When CaPdAl₉ (P6₃/mmc, #194) is calculated with DFT (r2SCAN), the imaginary part of the interband dielectric function at 3 eV is 17 and the imaginary part of the interband dielectric function at 5 eV is 3.4. We ran DFT (r2SCAN) on Na₂CdPb (F4̄3m, #216) and found that its imaginary part of the interband dielectric function at 3 eV is 13 and its imaginary part of the interband dielectric function at 5 eV is 3.1.